Calculated properties

DFT (PBEsol) predicts that Al7BN8 (space group P3m1) has a hole effective mass (harmonic mean over directions) of 0.940 m0.

DFT-LDA gives an ultrathin sheet of CrGeTe3 (both in-plane lattice constants changed by +1.2%) a hole effective mass (harmonic mean over directions) of 0.152 m0 and a largest local magnetic moment (spin contribution) of 2.853 μB.

PBE+D3(BJ) gives S6Sn2Ti (space group P-3m1) a hole effective mass (harmonic mean over directions) of 0.907 m0.

DFT (PBE) predicts that ordered BaZr0.5Ti0.5O3 (space group P4/mmm) (remark: doubtful) has a hole effective mass (harmonic mean over directions) of 1.324 m0.

rev-vdW-DF2 predicts that HfZr2TiO8 (space group I-42m) has a hole effective mass (harmonic mean over directions) of 1.602 m0.

AM05 predicts that GaO4V (space group Cmmm) has a hole effective mass (harmonic mean over directions) of 1.868 m0.

DFT (PBEsol) predicts that alpha-Cl9Cs3Sb2 (space group P321) has a hole effective mass (harmonic mean over directions) of 0.912 m0.

DFT (PBEsol) gives InN3Y2 (space group P-3m1) (remark: doubtful) a hole effective mass (harmonic mean over directions) of 0.552 m0.

DFT (PBE) predicts that ordered In0.25Ga0.625Al0.125N (space group P3m1) (-0.8% isotropic strain within the (0001) plane) has a hole effective mass (harmonic mean over directions) of 0.569 m0, an elastic strain energy of 1.785 meV atom⁻¹ and a mean in-plane normal stress in the tension-positive convention of -2.771 GPa.

DFT (PBE) gives ordered Hf0.4Zr0.6O2 (space group R-3m) (-1.5% isotropic strain within the (11-20) plane) a hole effective mass (harmonic mean over directions) of 0.710 m0, an elastic strain energy of 6.661 meV atom⁻¹ and a mean in-plane normal stress in the tension-positive convention of -6.267 GPa.

PBE+D3(BJ) gives high tridymite (O2Si) (remark: doubtful) a hole effective mass (harmonic mean over directions) of 1.487 m0.

PBE+D3 gives Al4P2AsSb (space group Cm) (+3% uniaxial strain along [010]) a hole effective mass (harmonic mean over directions) of 0.241 m0.

DFT (PBE) predicts that YNbO4 (space group P-4m2) (remark: doubtful) has a hole effective mass (harmonic mean over directions) of 1.394 m0.

PBEsol+D3 gives ordered Ga0.75Al0.25P (space group Amm2) (biaxially strained by +2% in the (001) plane, cell otherwise fixed) a hole effective mass (harmonic mean over directions) of 0.207 m0.

DFT (PBEsol) predicts that an ultrathin sheet of S5SeW3 (+0.75% uniaxial strain along the shortest lattice vector) has a hole effective mass (harmonic mean over directions) of 0.419 m0, an elastic strain energy of 0.639 meV atom⁻¹ and a σ2D (uniaxial, tensile positive) of 1.054 N/m.

DFT (PBE) gives SnGe4SiN8 (space group C2/m) a hole effective mass (harmonic mean over directions) of 0.793 m0.

DFT-LDA gives ordered AlSe0.5S0.5 (space group P-6m2) a hole effective mass (harmonic mean over directions) of 0.457 m0.

DFT (PBE) gives Ba2O9SnSrZr2 (space group P3m1) (+2% isotropic strain within the (0001) plane) a hole effective mass (harmonic mean over directions) of 1.248 m0 and a mean in-plane normal stress in the tension-positive convention of 5.408 GPa.

DFT (PBEsol) predicts that ordered Cd0.75Hg0.25S (space group P3m1) (uniaxial strain ε = +2% along [11-20]) has a hole effective mass (harmonic mean over directions) of 0.200 m0, an elastic strain energy of 1.392 meV atom⁻¹ and a σ (uniaxial, tension positive) of 0.963 GPa.

DFT (PBEsol) predicts that O4ScTa (space group Cmc2_1) (remark: doubtful) has a hole effective mass (harmonic mean over directions) of 1.419 m0.

r2SCAN meta-GGA predicts that As2In3P (space group I-4m2) has a hole effective mass (harmonic mean over directions) of 0.071 m0, a Hill shear modulus of 31.01 GPa, a VRH Young's modulus of 79.66 GPa, an elastic stiffness c11 of 109.9 GPa and an elastic stiffness c12 of 26.87 GPa.

MS2 predicts that Al2PSb (space group P3m1) (-1.5% uniaxial strain along [11-20], other dimensions held) has a hole effective mass (harmonic mean over directions) of 0.296 m0.

DFT (PBEsol) predicts that BiSbTe3 (space group Pnma) (remark: doubtful: the gap is so narrow that the bands may be inverted) has a hole effective mass (harmonic mean over directions) of 0.158 m0. Measurements on BiSbTe3 (R-3m) find a hole mass of 0.14 m_e (single crystal, cyclotron mass, field normal to sample surface, p-type metallic sample, Shubnikov-de Haas oscillations).

PBE+D3(BJ) predicts that In2O2ClBr (space group Pmm2) (remark: doubtful) has a hole effective mass (harmonic mean over directions) of 0.943 m0.

DFT (PBE) gives CSn (space group P6_3mc) a hole effective mass (harmonic mean over directions) of 0.229 m0.

rev-vdW-DF2 predicts that AlTaO4 (space group P-4m2) (remark: doubtful) has a hole effective mass (harmonic mean over directions) of 1.019 m0.

DFT (PBE) gives CaO6PbZr2 (space group R3m) a hole effective mass (harmonic mean over directions) of 1.652 m0.

DFT (PBEsol) predicts that CaMgBiF (space group P4/nmm) has a hole effective mass (harmonic mean over directions) of 0.367 m0, a Hill shear modulus of 22.32 GPa, a VRH Young's modulus of 57.56 GPa, an elastic stiffness c11 of 85.45 GPa and an elastic stiffness c12 of 24.78 GPa.

DFT (PBEsol) gives ordered Ge2.5Si0.5N4 (space group I-4) (+1.2% isotropic strain within the (001) plane) (remark: doubtful) a hole effective mass (harmonic mean over directions) of 1.429 m0.

DFT (PBE) predicts that S2YbZn (space group R-3m) (under an applied pressure of 8 GPa) (remark: 4f levels left out) has a hole effective mass (harmonic mean over directions) of 0.631 m0.

DFT (PBEsol) predicts that AsCaISr (space group Pmm2) (+1% isotropic strain within the (001) plane) has a hole effective mass (harmonic mean over directions) of 0.828 m0, an elastic strain energy of 0.348 meV atom⁻¹ and a mean in-plane normal stress in the tension-positive convention of 0.133 GPa.

r2SCAN meta-GGA predicts that ordered Ba0.5Sr0.5TiO3 (space group P4/mmm) (-1.5% isotropic strain within the (001) plane) (remark: doubtful) has a hole effective mass (harmonic mean over directions) of 1.142 m0.